First-principles data

crystal & space group & lab value & method & E_f [eV per atom] \\
\hline
Magnéli phase O7V4 & - & formation enthalpy = -631 kcal/mol (298 K) & r2SCAN+U & -2.5 \\
Ag3CsPr2Te5 & Cmcm, #63 & - & r2SCAN+rVV10 & -1.1 \\